With r2SCAN+rVV10 with HSE06 band edges, we obtain for Tl on the Cu site (TlCu) in Tl3Cu3Ta2S8 (No. 5) (site 4c at 0.13 0.25 0.68, in the growth that favours it most) (remark: further charges may be stable) a ΔHf (EF = E_VBM + Eg/2) of 1.31 eV.